Calculations on InLiTe2 (P-4m2, No. 115) with revPBE yield an elastic constant C13 of 16.79 GPa, an elastic constant C33 of 30.15 GPa and an elastic constant C44 of 12.28 GPa.

With GGA-PBEsol, we obtain for TaAgLi2O4 (P-6m2, No. 187) a density of 5.955 g/cm3, a mean distance to the closest neighbouring atom of 1.996 Å, an a-axis length of 3.496 Å, a lattice parameter c of 9.659 Å and a ⟨d⟩ from the Ta site to its 5 NNs of 1.974 Å.

Calculations on AlBaSiH (P3m1, No. 156) (-2.4% biaxial strain in the (0001) plane) with GGA-PBE yield a lowest zone-center optical phonon frequency (negative if imaginary) of 139.2 cm-1.

Calculations on TiPtSe2Te2 (P-3m1) (at 4 GPa) with DFT-LDA yield an average DOS within approximately ±0.2 eV of the Fermi level of 0.647 states/eV per atom and a largest single-site spin moment (m_max) of 0.000 Bohr magnetons.

Calculations on perovskite NiSmO3 (Pnma, No. 62) with r²SCAN (remark: 4f levels left out) yield a calculated E_CBM − E_VBM over the mesh k-points only (may exceed the true E_g, taken as 0 if below 0.1 eV) of 0.00 eV.

Calculations on ordered PbSn0.5Ge0.5 (P-4m2, No. 115) (-3% uniaxial strain along [110]) with LAK yield an average DOS within approximately ±0.2 eV of the Fermi level of 0.201 states/eV per atom, a mean magnitude of the group velocity on the Fermi surface of 6.382 10⁵ m/s, a strain energy per atom of 2.604 meV atom⁻¹ and a uniaxial tensile stress (negative in compression) of -0.779 GPa.

Calculations on Ag2CoSb (Fm-3m) with PET-OMat-S (machine-learned potential) (remark: not the ground state) yield a cell volume per atom of 18 Å^3/atom.

Calculations on TiMoHfN3 (P3m1, No. 156) with SCAN yield an average DOS within approximately ±0.2 eV of the Fermi level of 0.485 states/eV per atom.